{"formula": "O vacancy with added F near the interface of orthorhombic Hf0.5Zr0.5O2(100) on amorphous SiO2", "case": "0.3 Å into the orthorhombic Hf0.5Zr0.5O2 from interface 1", "xc": "DFT (r2SCAN)", "remark": "one site in one model; not checked against measurements", "binding energy (positive if bound) relative to interstitial F 5.9 Å into the amorphous SiO2 (Fermi level at the VBM of orthorhombic Hf0.5Zr0.5O2) [eV]": 1.62, "binding energy (positive if bound) relative to interstitial F 5.9 Å into the amorphous SiO2 (Fermi level at mid-gap of orthorhombic Hf0.5Zr0.5O2) [eV]": 3.06, "binding energy (positive if bound) relative to interstitial F 5.9 Å into the amorphous SiO2 (Fermi level at the CBM of orthorhombic Hf0.5Zr0.5O2) [eV]": -0.22}